According to r²SCAN, the InHf3N2 (20-21) surface in P63/mmc, hexagonal has a specific surface energy of 1.7 J/m^2.

At the r²SCAN level, TmNiSi2 in Cmcm, orthorhombic shows a density of 7.54 g/cm3, an energy relative to competing phases of -27 meV per atom and a N(EF) of 0.32 per eV per atom.

According to r²SCAN, from the Fermi surface, ReGe2 in C2/m has a ⟨ωp⟩ of 1.81 eV.

At the r²SCAN+rVV10 level, Nd2Ni2In in P4/mbm, tetragonal shows a G-modulus of 34 GPa and a tensile modulus of 89 GPa.

At the GGA-PBEsol level, BaMg2Sb2 in P-3m1, trigonal (carriers: electrons, per-atom: 0.05) shows a superconducting transition temperature at a doping of 0.05 electrons per atom of 0.0 K, a superconducting Tc from an anisotropic calculation with 0.05 excess electrons/atom of 0.0 K, an EPC constant λ for n-type doping of 0.05 electrons/atom of 0.17 and a logarithmic moment ω_log of the Eliashberg function at a doping level of 0.05 e⁻/atom of 12.3 meV.

At the r²SCAN level, BeZnSn2As4 in I-4 shows a κph,a (300 K, r2SCAN BTE) of 19.27 W/m-K, a lattice thermal conductivity along the b axis at 300 K (BTE, r2SCAN) of 19.27 W/m-K, a c-axis phonon thermal conductivity κph at T = 300 K (Boltzmann transport equation, r²SCAN meta-GGA) of 16.66 W/m-K, a mean free path above which phonons carry half of the heat at 300 K (Boltzmann transport, r²SCAN) of 214.1 nm, a Tr(κL)/3 of the isotopically pure material at 300 K (BTE, r2SCAN functional) of 19.47 W/m-K and a r2SCAN BTE 4ph share of heat-carrying phonon scattering at T = 300 K of 10.0 %.

According to r²SCAN, the NbPd2 (015) surface in Immm, orthorhombic has an electron work function of 4.5 eV.

At the Meep, on r²SCAN+U with the gap of HSE06 level, Gd2W4O15 in P21/c, monoclinic shows an extinction ratio of the wire-grid polarizer at 193 nm of 24.2 dB and a TM transmittance of the wire grid at 193 nm of 23 %.

At the HSE level, Bi2MgO6 in P42/mnm shows a calculated smallest direct gap of 1.21 eV, a density of 7.91 g/cm3 and an energy relative to competing phases of 54 meV per atom. In the lab, it shows a band gap of 1.8 eV (approximate, n-type conducting).

At the HSE level, Y2AlTe in Cmcm, orthorhombic shows a volume of 27 Å^3/atom.

According to r²SCAN+U, calcite-type CrBO3 has an E_form of -2.5 eV per atom.

According to r²SCAN, TmPdGa in Pnma, orthorhombic has a G-modulus of 29 GPa and a tensile modulus of 80 GPa.

According to r²SCAN+rVV10, Sc5SbTe4 in I4/m, tetragonal has an E_form of -1.3 eV per atom.

At the HSE level, SrPdTeO6 in P-31c, trigonal shows a calculated smallest direct gap of 3.58 eV.

According to a thermal average over PBEsol's bands (fitted to HSE06's), orthorhombic Sr2Si (carriers: both) has an electron conductivity mass m*c from the HSE06 band structure of 0.278 mₑ.

According to HSEsol, ScInTe3 in Cmc21, orthorhombic has a net magnetization of 0.0 μB per atom.